Computed values

* diamond cubic Si (Fd-3m), Pt on Si's site next to interstitial Li, charge +1, C3v symmetry: DFT (r2SCAN) (remark: the ground state's spin is unsure) mean Li–Si distance over 3 neighbors of the defect Li atom in a 64-site cell with one k-point 2.429 Å, net μ_spin 0 Bohr magnetons